Computed values

r²SCAN run on Ta₇Co₆ μ phase, P = 3 GPa finished: average volume per atom = 13.9 A^3/atom
PBEsol run on ordered MgSn₂Se₂.₅Te₀.₅ [P3m1] finished: average volume per atom = 25.4 A^3/atom
PBEsol run on EuCo₄P₃ (europium cobalt phosphide) [P4/mmm], biaxial ε∥ = +2%, (001) plane finished: average volume per atom = 13.3 A^3/atom
PBEsol run on Pt4GeTe5 [R-3m] finished: average volume per atom = 21.5 A^3/atom